First-principles data

[r²SCAN+rVV10] 1L-MoS2 after adsorption of 2.9 H/nm², 1.40 nm^2 surface supercell (remark: a rebuilt layer, which a real surface needn't reach): modification-induced vacuum level shift, measured against the potential deep inside the slab = -0.43 eV
[DFT-HSE06] α-alumina, silicon-on-aluminum substitution adjacent to a carbon-on-oxygen substitution, charge +2, spin 1/2, about C1 symmetry, nucleus: O with 3 Al at 1.88 to 2.00 Å and 1 Si at 1.92 Å, 2.75 Å from the atom with the most spin: local p-channel spin population (PAW-sphere projection) = 0.015 electrons
[DFT-r2SCAN] rhombohedral lanthanum aluminate (R-3c), arsenic-on-lanthanum substitution: unpaired electron count at charge +2 = 0.0, unpaired electron count at charge 0 = 0.0, unpaired electron count at charge -1 = 1, unpaired electron count at charge -2 = 0.0, m_loc(As), q = -1, PAW-sphere projection = 0.46 μ_B
[HSE06 (relaxed in HSE06)] O-site F in amorphous In-Zn mixed oxide ([In]:[Zn] = 1:2), O site originally coordinated by three Zn at 1.92, 1.99 and 2.08 Å and one In at 2.10 Å (remark: a learned potential made the glass; not checked against measurements; one site in one model; one of its charges may have a lower form): Ec − ε(+1/-1) = -1.08 eV
[LC-ωPBE] •Ga≡N3 defect near the interface of Si3N4 on polar-face GaN, 0.6 Å into the GaN from interface 1, the Ga face, (0001), of GaN against Si3N4, total charge 0, reaction: Ga• + HF → Ga-F + H (remark: one path at one site in one model; the released atom ends up bonded, not free; an end point may not be fully relaxed; the start is hardly a minimum; not checked against measurements): energy of the reaction-path starting point relative to the neutral dangling bond and HF at infinite separation = 0.72 eV
[PW6B95-D3(BJ)//ωB97X-D3(BJ)] gas-phase abstraction from W(CH3)6 by OH to form W(CH2)(CH3)5 and H2O (remark: the same calculation in ωB97M-V missed its lab check on transition metals' reaction enthalpies; a species has a lower, rearranged form): ΔH_rxn at 298 K = -85.9 kJ/mol
[DFT-r2SCAN] amorphous In-Ga oxide (In:Ga = 2:1), Ga atom (bonded to 5 O; 3.88 Å from the defect) at an O vacancy (charge +2; the missing O was bonded to 4 In; nearest metals In at 2.2 Å, In at 2.4 Å, In at 2.6 Å, In at 2.7 Å and In at 3.5 Å) (remark: such values missed their lab check; a learned potential made the glass): ⁷¹Ga quadrupolar coupling constant C_Q = 6.4 MHz, quadrupolar asymmetry = 0.34
[rev-vdW-DF2] elementary step CH3CH2OH* → CH3CH2O* + H* on F-covered Rh(111) with 9.9 preadsorbed F atoms per nm², cell cross-section 1.01 nm^2 (remark: this method missed its lab check on clean surfaces' barriers; the barrier may be too high, as the path starts above the reactants' lowest state): barrier height from the adsorbed reactant to the transition state = 2.09 eV, Ea of the reverse step, with the products adsorbed apart as the reference = 1.29 eV, transition-state level on the energy profile, with the gas-phase reactant as zero = 0.41 eV, transition-state destabilization relative to the clean surface, both energies referenced to the gas (positive = less stable) = 0.36 eV
[ωB97X-D3(BJ)] gas-phase protolysis SiH(N(CH3)2)3 + HCOOH → Si(N(CH3)2)3(OCHO) + H2: reaction entropy ΔSr (298 K, 1 bar) = -49.4 J/(mol K), zero-point energy difference (products minus reactants) = -17.8 kJ/mol
[r²SCAN+rVV10] α-cristobalite SiO2(101) with 4.9 single silanols per nm², reaction O-H* + Fe(acac)3 → O-Fe(acac)2* + Hacac (first ligand exchange), 1.63 nm² cell (remark: not checked against measurements): binding energy before reaction (negative if bound) = -1.39 eV, reaction energy after desorption of the gaseous product, relative to the separated reactants = -0.53 eV, energy of the separated products relative to the separated reactants, at the best site found = -0.81 eV, energy of the adsorbed products relative to the separated reactants, before desorption = -1.26 eV, desorption energy E_des (gaseous product) = 0.73 eV
[ωB97M-V/C-PCM//B3LYP-D4] the aqueous cleavage of the Ga-O bond of Ga(OH)2(H2O)-OZn(OH)(H2O)2 (a cluster model of an oxide of In, Ga, Zn or Sn, such as IGZO or ITO) by HCl, 3 further explicit waters, etchant at 1 mol/L, its parts already together, an alternative to the lowest path found, a path on which the metal first binds the new group (remark: this method missed its lab check; the metal has fewer neighbors than in many solids, so may react far more easily than its film; the metal may hold too few waters; ωB97M-V's barriers on metals are below measured ones; forms with a further bridge, which can be much lower, were left out): free energy of activation ΔG_act (25 °C, max. rise from reactants or any prior minimum) = 63.1 kJ/mol
[r²SCAN-D4/SMD//B3LYP-D4] Hf(OH)3-NHHf(OH)3 + HF/H3O⁺ reaction (aq, Hf–N cleavage, cluster model of oxidized Hf nitride surface), extra explicit H2O: 3, etchant: 1 mol/L, preassociated, pathway: metal binds incoming ligand first (remark: this method missed its lab check; includes the metal's uptake of water; the metal may hold too few waters; forms with a further bridge, which can be much lower, were left out): free energy of the pre-reaction complex with respect to the isolated reactants at 25 °C = -215.6 kJ/mol, G(TS1) − G(separated reactants) for Hf–F formation at 25 °C = -181.4 kJ/mol, ΔG_TS2 (Hf-N breaking + H transfer, T = 25 °C, relative to the free reactants) = -195.2 kJ/mol, free energy of the product complex with respect to the isolated reactants at 25 °C = -328.0 kJ/mol
[r²SCAN on HSE06 geometries] monoclinic ZrO2 (P21/c), Cl on O's site next to N on O's site, charge +3, spin 1/2, on the O site with 3 Zr at a mean 2.09 Å and the O site with 3 Zr at a mean 2.09 Å, about C1 symmetry, nucleus: Zr with 7 O at 2.07 to 2.29 Å, 3.02 Å from the atom with the most spin: ⁹¹Zr quadrupole coupling constant CQ = -39.9 MHz, Voronoi spin population of the atom = 0.007 electrons
[DFT-PBEsol] bare Mo(110), band of the twist of CH2 bonded to C and three Mo (mixed with the twist of CH2 bonded to C and two Mo; one mode per cell) at the reacting site after the step Et* → CH2=CH2* + H* (earlier: Et is adsorbed alone), 1.1 nm² cell (remark: such values missed their lab check in r2SCAN+rVV10; the product may have lower forms): ν̃_harm = 819 1/cm
[HSE06-D3(BJ)//r²SCAN+rVV10 with a ωB97M-V cluster correction] Ge(100)-(2×1), with one H on each dimer atom, etch step (*Ge)GeI3 → *GeI + GeI2(g) (GeI2 leaving; once the site has reacted with 2 HI), 1.28 nm² cell (remark: r2SCAN+rVV10 missed its lab check on barriers): activation barrier = 0.60 eV, effective barrier (largest energy rise from an earlier to a later state along the pathway, including desorption) = 1.08 eV
[rev-vdW-DF2] Al(CH3O)I2 adsorbed on Al-terminated D023-ZrAl3(110): d(C–O) in the adsorbate = 1.44 Å, longest Al–I bond in the adsorbed species = 2.73 Å
[ωB97M-V/SMD//B3LYP-D4] the intermediate in the aqueous cleavage of the Zn-S bond of Zn(OH)(H2O)2-SH (a cluster model of ZnS) by H3PO4, 3 further explicit waters, etchant at 1 mol/L, a path on which the metal first binds the new group; at this point: with the bond whole and a new group other than water on the metal: Wiberg bond order (WBO) of the zinc–sulfur bond to the leaving group = 0.37, IAO net charge q(Zn) of the central atom = 1.48 e, net atomic charge of the leaving S from IAO population analysis = -0.77 e
[harmonic transition-state theory on r²SCAN+rVV10//rev-vdW-DF2] reaction NiCp(NO)* → Ni(Cp)* + NO* on Al/Ni-terminated NiAl(110) precovered with 12.8 Al per nm², cell cross-section 0.94 nm^2 (remark: the same calculation in rev-vdW-DF2 missed its lab check on clean surfaces' barriers; the surface itself rearranges; may be too fast, as any rise to the separated fragments isn't counted): log10(kf/s⁻¹) at 200 °C = 3.8, log10(kf/s⁻¹) at 300 °C = 5.3, log10(kf/s⁻¹) at 400 °C = 6.3, log10 γ at 300 °C, γ = reaction probability per gas-surface collision = 0.0
[DFT-r2SCAN] cubic scandium oxide, vacant oxygen site adjacent to an aluminum-on-scandium substitution, charge 0, on the Sc site with 6 O at 2.12 Å, atom: Sc with 5 O at 2.07 to 2.15 Å, 2.1 Å from the defect (remark: the vacancy's electrons may be shared out unevenly): ground-state q_Bader(Sc) = 1.56 e, Sc Bader charge variation ΔQ with respect to the perfect lattice = -0.51 e
[RPBE on rescaled r²SCAN geometries] Nb3Al (triniobium aluminide) (Pm-3n), freestanding 0.49-nm-thick (111)-oriented thin film, 7-atomic-layer slab, Al termination on both surfaces, 300 K, current ∥ [1-21] (remark: not checked against measurements; very sensitive to the Fermi level): ballistic conductance per unit width = 2.67 G₀/nm, Sharvin conductance per unit area = 0.420 ×10¹⁵ S/m², bulk-normalized ballistic conductance per area = 0.420, (σ/τ)/(σ/τ)_bulk at equal constant τ = 0.378
[RPBE//r²SCAN+rVV10] Mo2N(001) (β phase, bare surface), etch step *NH2 + *NH → *N + NH3(g) (NH3 forming from NH2 and a neighbouring NH; once the site has reacted with 3 HCl), 1.44 nm^2 surface supercell (remark: not checked against measurements; its electronic state is in doubt; r2SCAN+rVV10's magnetism here may be an artefact; the initial surface may have a lower form; the surface is metastable, as it has a lower form): ΔE_rxn including desorption of the products = 1.02 eV, ΔE_rxn before desorption of the products = 0.06 eV
[RPBE] C substituting for Si at the coincidence interface of Si-terminated CoSi2(111) with bcc Ta(110), Γ = 1/1.22 atoms/nm², 5:8 interface supercell, twisted by 24.7°, Ta lattice strained 0.5% and -1.5% (remark: the same calculation in r2SCAN missed its lab check; an idealized interface, with no sites tried inside the Ta; the conductor would break within itself first): Rice-Wang ΔW_sep per solute, solute retained on the cleaved Ta surface (< 0 embrittling) = -1.16 eV
[DFT-HSE06] tetragonal rutile tin dioxide, chromium-on-tin substitution, charge 0, spin 1, about D2h symmetry, nucleus: Sn with 6 O at 2.05 to 2.08 Å, 3.16 Å from the atom with the most spin, mean of 2 alike: Voronoi spin population of the atom = 0.007 electrons, PAW-sphere s spin population of the atom = 0.007 electrons, local p-channel spin population (PAW-sphere projection) = 0.004 electrons, d-orbital spin population in the atom's PAW sphere = 0.001 electrons
[PBE0-D3(BJ) on r²SCAN+rVV10 geometries] amorphous InGaZnO4, reaction Zn-O + NH3 → Zn-NH2 + H-O of one molecule with one Zn-O bond, at one 1.95 Å bond picked for a low transition state and for a low product, with the attacked Zn bonded to 4 O, and the leaving O to 2 Zn, 1 Ga and 1 In at angles of 90°, 104° and 157° to the bond (remark: the same calculation in r2SCAN+rVV10 missed its lab check on reaction energies; a learned potential made the glass; other bonds change too; the search is unsure in glasses with a metal; the attacked bond doesn't fully break): energy change on reaction, starting from the free gas and the gas-free glass (negative when favoured) = -0.41 eV
[HSE06//r²SCAN+rVV10] clean In0.5Ga0.5As(110), removal of one surface atom as In(g), 1.46 nm^2 surface supercell (remark: not checked against measurements; an upper bound; the alloy is an ordered stand-in): energy cost of removal at the easiest site found, with any ligands abstracted from the surface = 4.22 eV
[DD-r²SCAN] c-boron nitride, carbon-on-nitrogen substitution adjacent to a beryllium-on-boron substitution, energetically preferred configuration in each charge state (remark: not checked against measurements): ε(0/-1) − Ev = 1.66 eV, pressure coefficient of the (0/-1) transition level relative to the valence band maximum = -1 meV/GPa, pressure coefficient of the energy separation from the (0/-1) level up to the CBM = 5 meV/GPa
[RPBE-D3//r²SCAN+rVV10] atomic N adsorbed on GaN(0001), with H on three in four of the top Ga atoms, coverage 0.95 per nm², reacted: NH2 (with H2 from the surface, on Ga) (remark: not checked against measurements; the slab has an unscreened polarization field; other products may be lower): adsorption energy of the reacted state relative to the gas-phase molecule (negative if exothermic) = -4.95 eV
[harmonic transition-state theory on optB88-vdW//rev-vdW-DF2] reaction Ru(dmbd)(CO)2* → Ru(CO)2* + dmbd* on Al/Ru-terminated RuAl(110), dmbd: 2,3-dimethylbutadiene (remark: the same calculation in rev-vdW-DF2 missed its lab check on barriers; the saddle is mainly another motion than the bond's breaking): log10(kf/s⁻¹) at 200 °C = 1.1, log10(kf/s⁻¹) at 300 °C = 3.0, log10(kf/s⁻¹) at 400 °C = 4.3, base-10 logarithm of the per-site reverse rate constant in s⁻¹ at 300 °C and unit coverages = 2.0
[DFT-HSE06] monoclinic hafnium oxide (P21/c), tantalum-on-hafnium substitution adjacent to a lutetium-on-hafnium substitution, q = -1, S = 1/2, approximately C1 symmetry: integrated spin density summed over all Hf sites = 0.07 electrons, integrated spin density summed over all Lu sites = 0.00 electrons, integrated spin density summed over all O sites = 0.25 electrons, integrated spin density summed over all Ta sites = 0.68 electrons
[B3LYP-D4/C-PCM] first transition state of Si-N bond cleavage by the F⁻ ion in Si(NH2)2(OH)-NHSiH3, a SiN_x cluster model, in aqueous solution, 2 further explicit waters, etchant at 1 mol/L, associative path; at this point: Si-F forms: r(Si–N_leaving) = 1.731 Å, modulus of the imaginary frequency ωi = 159 1/cm, bond-forming Si–F distance = 2.219 Å, angle between the forming bond and the leaving-group bond = 82 deg
[DFT-r2SCAN] O vacancy with added F near the Al2O3/Ge(001) interface, 0.4 Å inside the amorphous Al2O3 layer from interface 1, the top (001) Ge face (remark: one site in one model; includes a wider rearrangement of the stack; the carrier is trapped on other atoms nearby; its rebonding leaves an atom further out short of a bond; not checked against measurements): energy required to remove the F atom to a free neutral atom at fixed defect charge -2 = 4.84 eV
[DFT-r2SCAN] Nb2N (diniobium nitride) (P-31m), Rh_i diffusion: QB(Rh, TS) from Bader charge analysis = -1.10 e, local magnetic moment on Rh in the transition state = 0 μ_B, saddle-point relaxation volume = 16.2 Å³, nearest rhodium-niobium distance at the transition state = 2.21 Å, nearest rhodium-nitrogen distance at the transition state = 2.76 Å